{"compound": "m-ZrO2 (001) slab in vacuum (P21/c, 2 cation layers)", "system": "with 2 H2O taken up on each face per 27 Å² cell", "method": "one-shot HSE06 on r2SCAN+rVV10 orbitals and geometries", "remark": "not checked against measurements; sensitive to the arrangement of H; the k-mesh can miss a band edge", "mean electron affinity χ of the two faces, referenced to the bulk conduction band minimum [eV]": 1.80}
{"compound": "antipolar o-Hf0.5Zr0.5O2 (100) film (Pbca, freestanding, 6 cation layers thick)", "system": "indexed on a 10.0 × 5.2 × 5.1 Å cell, Hf and Zr in alternate planes, with 2 H2O taken up on each face per 27 Å² cell", "method": "HSE06 on r2SCAN+rVV10 geometries", "remark": "not checked against measurements; sensitive to the arrangement of H; the k-mesh can miss a band edge", "mean electron affinity χ of the two faces, referenced to the bulk conduction band minimum [eV]": 2.52}
{"compound": "m-HfO2 (-111) slab in vacuum (P21/c, 2 cation layers)", "system": "with 4 H2O taken up on each face per 44 Å² cell", "method": "one-shot HSE06 on r2SCAN+rVV10 orbitals and geometries", "remark": "not checked against measurements; some molecules are loosely bound and turn easily; sensitive to the arrangement of H; the k-mesh can miss a band edge", "mean electron affinity χ of the two faces, referenced to the bulk conduction band minimum [eV]": 0.34}